Calculated properties

r²SCAN+U run on GeV2MoO10 (P21) finished: bulk modulus B_0 = 56 GPa